Hg2 Se1 Te1 [Fmmm]
functional: DFT-PBE
density of states within about 0.2 eV of the Fermi level: 0.486 states/eV per atom

Mn1 N1 O2 Sr1 [P4/mmm]
functional: PET-OMat-S (machine-learned potential)
shear modulus (Hill average): 63.54 GPa
Young's modulus (Hill average): 157.5 GPa
elastic constant C11: 170.0 GPa
elastic constant C12: 56.32 GPa
elastic constant C13: 63.52 GPa
elastic constant C33: 205.7 GPa

hexagonal WO3 [P6/mmm]
functional: DFT-PBEsol
energy relative to the Pm-3m structure: 0.10 meV/atom

Sc2In2SeS3Te2, sheet
functional: RPBE
remark: doubtful
ionization potential: 5.38 eV

Al1 W6 [Fmmm]
functional: DFT-PBE
volume: 16.0 Å³ per atom

potassium metal [R-3m]
functional: DFT-PBE
density: 0.880 g/cm³
mean distance to the nearest neighbour: 4.684 Å
lattice constant a: 4.684 Å
lattice constant c: 34.96 Å
shortest distance from K to another atom: 4.684 Å
expt.: K (Im-3m): density 862 kg/m³ (293 K)

CdZnS2 [P3m1], -4.5% biaxial strain in the (0001) plane
functional: Stillinger-Weber (force field)
volume: 20.9 Å³ per atom

Cd1 Cu2 O4 Sn1 [P-3m1], at 10 GPa
functional: DFT-PBEsol
volume: 13.2 Å³ per atom

MgCd3Zn2O6 [P3m1]
functional: DFT (LDA)
remark: doubtful: it includes the strain energy of another functional's geometry
formation energy: -1.48 eV per atom

lithium zinc phosphide [F-43m], +2.25% uniaxial strain along [110], other dimensions held
functional: DFT-PBEsol
mean electron effective mass: 0.32 electron masses

Zr4S3Se5 [P3m1]
functional: PBE+D3(BJ)
volume: 23.0 Å³ per atom

S2 Se1 Sn3 [C2/c]
functional: DFT-PBEsol
density: 5.659 g/cm³
mean distance to the nearest neighbour: 2.862 Å
lattice constant a: 7.092 Å
lattice constant b: 12.34 Å
lattice constant c: 7.110 Å
β of the conventional cell: 109.6 °